When a surface Rh atom (bonded to 9 Rh, and to Zn of the adsorbate; level with the adsorbate-free surface's top heavy atom; one of 3 alike) beside reacted ZnMe2 (split into CH3Zn (on Rh) and CH3 (on Rh)) on bare Rh(111) (coverage 1.01 per nm²) is calculated with RPBE ΔSCF on r2SCAN+rVV10 geometries (remark: its lab check passed, but had no case like this; other products may be lower), the Rh 3d5/2 binding energy (referenced to the Fermi level, calibrated to one measured line) is 306.80 eV and the E$_{B}$(Rh 3d5/2) − E$_{B}$(substrate Rh 3d5/2) is -0.42 eV.